compound; system; method; minimum Ni–O interatomic distance in charge state +4 [Å]; minimum Ni–O interatomic distance in charge state +3 [Å]; minimum Ni–O interatomic distance in charge state +2 [Å]; minimum Ni–O interatomic distance in charge state +1 [Å]; minimum Ni–O interatomic distance in charge state 0 [Å]
rhombohedral BTO; Ni_{i} center; r2SCAN; 1.80; 1.80; 1.87; 1.96; 1.78